Cs2NaCoF6 (space group C2/m)
functional: r2SCAN+U
B/G ratio: 2.36
longitudinal acoustic velocity: 3.68 km s⁻¹
transverse sound velocity: 1.91 km s⁻¹
Debye sound velocity vD: 2.14 km s⁻¹
ΘD: 248 K
minimum lattice thermal conductivity κ_min: 0.63 W/(m K)

Ca11GaP9 (space group Iba2)
functional: r2SCAN shifted to the HSE06 gap
index of refraction along a at a wavelength of 589 nm: 3.37
refractive index along the b axis at 589 nm: 3.43
nc(589 nm): 3.44

TaNiSe3 (space group P2_1/m)
functional: r2SCAN+rVV10
3d-projected electron count per Ni site in the occupied bands: 8.8
occupied Ni 3d band center relative to the Fermi level: -1.92 eV
5d-projected electron count per Ta site in the occupied bands: 3.9
4p-projected electron count per Se site in the occupied bands: 4.4
occupied Se 4p band center relative to the Fermi level: -3.43 eV

RbKUO4 (space group I4mm)
functional: r²SCAN
5f-projected electron count per U site in the occupied bands: 2.5
U 5f-band center vs. VBM (occupied states): -1.90 eV
2p-projected electron count per O site in the occupied bands: 4.7
O 2p-band center vs. VBM (occupied states): -2.09 eV

Sr2Au4Zn3Ge (space group P-4m2)
functional: r²SCAN
second-order elastic constant C11: 118 GPa
second-order elastic constant C12: 42.1 GPa
second-order elastic constant C13: 69.3 GPa
second-order elastic constant C33: 96.8 GPa
second-order elastic constant C44: 21.1 GPa
second-order elastic constant C66: 9.3 GPa

NaTlNiF6 (space group P-31c)
functional: r2SCAN+U
m* of holes parallel to the (001) plane: 20 m_0

Suzuki-type Li6MgCl8
functional: r²SCAN
dNN(Mg–Cl): 2.49 Å
dNN(Li–Cl): 2.57 Å

MoNi (space group P2_1/m)
functional: r²SCAN
resistivity × MFP, worst axis: 12.4 ×10⁻¹⁶ Ω m²

C8H9F8N4NiSb (space group P4/nmm)
functional: r2SCAN+rVV10
Sb quadrupolar coupling constant CQ (absolute value): 54.5 MHz
position of the highest-frequency peak in the antimony NQR spectrum: 16.4 MHz
Vzz at the C nucleus: 3.10 ×10²¹ V/m²
C-site field-gradient asymmetry parameter: 0.88
Vzz at the N nucleus: -7.28 ×10²¹ V/m²
N-site field-gradient asymmetry parameter: 0.44

V3MoFe2 (space group P4/mmm)
functional: r²SCAN
interband ε2 at 3 eV: 22
interband ε2 at 5 eV: 11

LaFeRhP2 (space group I-4m2)
functional: r²SCAN
Vzz at the Rh nucleus: 3.28 ×10²¹ V/m²
Rh-site field-gradient asymmetry parameter: 0.23
Vzz at the P nucleus: 2.13 ×10²¹ V/m²
P-site field-gradient asymmetry parameter: 0.55

ScNbP (space group Pnma)
functional: r²SCAN
Nb quadrupolar coupling constant CQ (absolute value): 16.1 MHz
position of the highest-frequency peak in the niobium NQR spectrum: 2.64 MHz
Vzz at the P nucleus: 2.18 ×10²¹ V/m²
P-site field-gradient asymmetry parameter: 0.15

TaCoNiZn (space group F-43m)
functional: r²SCAN
lightness (L*): 78
CIELAB a* (+ red, − green): 6
b* (CIELAB color): 9
CIELAB chroma: 11

CsLiPdF6 (space group P312)
functional: HSE
calculated electronic band gap: 4.5 eV

Y6PdS4 (space group Cmcm)
functional: r²SCAN
mean atomic volume: 23 Å^3/atom

V8C3N2 (space group C2/m)
functional: r²SCAN
R(450 nm): 54 %
R(550 nm): 58 %
R(633 nm): 57 %
R(650 nm): 57 %